The removal of one surface atom as SiF(g) on F-for-OH exchanged Si(111) (7.8 per nm²) starting from one OH on every top Si (1.15 nm² surface cell) was studied in HSE06//r²SCAN+rVV10 (remark: not checked against measurements; an upper bound), where its removal energy at the easiest site found, with any ligands taken from the surface equals 6.03 eV. The removal of one surface atom as SiH(g) on H-covered 4H-SiC(11-20) (bare starting surface, 7.5 H nm⁻²) (1.07 nm² surface cell) was studied in HSE06//r²SCAN+rVV10 (remark: not checked against measurements; an upper bound), where its removal energy at the easiest site found, with any ligands taken from the surface equals 8.31 eV. Within RPBE//r²SCAN+rVV10, the removal of one surface atom as TiBr4(g) on TiO<sub>2</sub>-terminated tetragonal SrTiO<sub>3</sub> (001), originally clean, after adsorbing 5.0 HBr per square nanometre (1.21 nm² surface cell) (remark: not checked against measurements; a rebuilt layer, which a real surface needn't reach; an upper bound) is found to have a removal energy at the easiest site found, with any ligands taken from the surface of 2.16 eV. Within RPBE//r²SCAN+rVV10, the removal of one surface atom as AlCl3(g) on AlN(0001) with every outermost Al singly capped (NH<sub>2</sub>:NH<sub>3</sub> = 3:1), after adsorptive uptake of 6.0 HCl nm⁻² (1.00 nm² surface cell) (remark: not checked against measurements; an upper bound; the polar slab has an unscreened field) is found to have a removal energy at the easiest site found, with any ligands taken from the surface of 4.12 eV. The removal of one surface atom as GeI(g) on I-covered Ge(100) at 12.5 I atoms/nm², starting from the clean p(2×2) buckled-dimer surface (1.28 nm² surface cell) was studied in rev-vdW-DF2//r²SCAN+rVV10 (remark: not checked against measurements; a lower structure may exist; a rebuilt layer, which a real surface needn't reach; an upper bound; may include the layer's own relaxation), where its removal energy at the easiest site found, with any ligands taken from the surface equals 2.45 eV. The removal of one surface atom as CBr(g) on diamond(100)-(2×1), with one H on each dimer atom, after replacing 4.0 H per nm² by Br (1.01 nm² surface cell) was studied in r²SCAN+rVV10 (remark: not checked against measurements; an upper bound), where its removal energy at the easiest site found, with any ligands taken from the surface equals 9.39 eV. Within rev-vdW-DF2//r²SCAN+rVV10, the removal of one surface atom as NF3(g) on originally bare NbN(100) in which 2.6 N per nm² were replaced by 3 F apiece (0.78 nm² surface cell) (remark: not checked against measurements; an upper bound) is found to have a removal energy at the easiest site found, with any ligands taken from the surface of 12.62 eV. The removal of one surface atom as W(g) on S adsorbed on clean W(110), coverage 1.2 nm⁻² (0.85 nm² surface cell) was studied in r²SCAN+rVV10 (remark: not checked against measurements; an upper bound), where its removal energy at the easiest site found, with any ligands taken from the surface equals 10.02 eV. Within HSE06//r²SCAN+rVV10, the removal of one surface atom as GaH3(g) on H adsorbed on clean GaAs(110), coverage 4.4 nm⁻² (1.35 nm² surface cell) (remark: not checked against measurements; an upper bound) is found to have a removal energy at the easiest site found, with any ligands taken from the surface of 4.12 eV. The removal of one surface atom as CoCl3(g) on Cl-covered CoSi<sub>2</sub>(111), Si-Co-Si trilayer terminated (12.8 Cl per nm², starting from the bare surface) (1.10 nm² surface cell) was studied in rev-vdW-DF2//r²SCAN+rVV10 (remark: not checked against measurements; a rebuilt layer, which a real surface needn't reach; an upper bound), where its removal energy at the easiest site found, with any ligands taken from the surface equals 5.33 eV. Within RPBE//r²SCAN+rVV10, the removal of one surface atom as GeH2(g) on Si<sub>0.5</sub>Ge<sub>0.5</sub>(100) with the buckled-dimer p(2×2) reconstruction, originally bare, with an adsorbed H density of 8.2 atoms nm⁻² (1.23 nm² surface cell) (remark: not checked against measurements; a rebuilt layer, which a real surface needn't reach; an upper bound; one random arrangement of the alloy) is found to have a removal energy at the easiest site found, with any ligands taken from the surface of 2.90 eV. Within RPBE//r²SCAN+rVV10, the removal of one surface atom as TaO2(g) on initially bare cubic TaN(100), after adsorbing 15.6 O per nm² (0.77 nm² cell) (remark: not checked against measurements; a rebuilt layer, which a real surface needn't reach; an upper bound; r2SCAN+rVV10's magnetism here may be an artefact; the slab may be too thin; the starting surface has a lower form) is found to have a removal energy at the easiest site found, with any ligands taken from the surface of 5.73 eV. The removal of one surface atom as InCl3(g) on initially bare InP(110), after adsorbing 5.4 Cl per nm² (1.47 nm² cell) was studied in r²SCAN+rVV10 (remark: not checked against measurements; a rebuilt layer, which a real surface needn't reach; an upper bound), where its removal energy at the easiest site found, with any ligands taken from the surface equals 4.10 eV. The removal of one surface atom as H2O(g) on clean (110) surface of rutile-phase SnO<sub>2</sub> following HBr adsorption to a coverage of 7.0 molecules/nm² (1.29 nm² surface cell) was studied in RPBE//r²SCAN+rVV10 (remark: not checked against measurements; a rebuilt layer, which a real surface needn't reach; an upper bound; sensitive to the slab's thickness), where its removal energy at the easiest site found, with any ligands taken from the surface equals 0.23 eV. The removal of one surface atom as HfBr4(g) on initially clean m-HfO<sub>2</sub>(-111) with an adsorbed HBr density of 5.3 × 10¹⁴ cm⁻² (1.31 nm² surface cell) was studied in rev-vdW-DF2//r²SCAN+rVV10 (remark: not checked against measurements; a rebuilt layer, which a real surface needn't reach; an upper bound), where its removal energy at the easiest site found, with any ligands taken from the surface equals 5.68 eV.